At the HSE06 level, Co5Se8 (F-43m) (remark: doubtful: it includes the strain energy of another functional's geometry) shows a ΔE_f of -0.25 eV per atom. According to MACE-MPA-0+D3(BJ) (machine-learned potential), nitrogen substituting for sulfur in SbSI (C2/m) (1/12 substitution) has a substitution energy of 2.14 eV. According to GAM, a neutral Mo vacancy (site 2 of 3) in V3Mo5N8 (P-3m1) (32-atom cell, from the pure elements) (remark: doubtful: it includes the strain energy of another functional's geometry) has a defect formation enthalpy ΔH_f of 0.09 eV. At the HISS+SOC level, the (110) facet of BaScCuTe3 (P2_1/m) (slab thickness = 7.6 Å) shows a computed E_g of 1.91 eV. At the r²SCAN level, the (010) facet of Sc6Ir5Pt (Cmmm) (slab thickness = 13.3 Å) shows a computed E_g of 0.00 eV. At the MS-PBEl level, niobium substituting for titanium (next to 8 Ru) in Ti4MoRu3 (P4/mmm) (1/16 substitution) shows a density of states within about 0.4 eV of the Fermi energy of 0.533 states/eV per atom. At the LDA level, the (100) surface of Li2CN2 (I4/mmm) (5.5 Å film) shows an ionization potential (IP) of 5.10 eV. At the r²SCAN level, BaMg6Ag3Au (P-6m2) shows a density of states within about 0.4 eV of the Fermi energy of 0.505 states/eV per atom and a formation energy referenced to the P-6m2 phases of BaMg6Ag4 and BaMg6Au4 of -15.31 meV per atom.